Simulation summary

According to harmonic transition-state theory on rev-vdW-DF2, the reaction Mo(CH2CHCH2)Cp(CO)2* → Mo(CH2CHCH2)Cp(CO)* + CO* on Mo(110) precovered with 1.7 (Cp) per nm² (1.75 nm² cell) (remark: this method missed its lab check on clean surfaces' barriers; may be too fast, as any rise to the separated fragments isn't counted) has a log10(reaction probability per collision from the gas) at 300 °C, site blocking by the layer ignored of 0.0.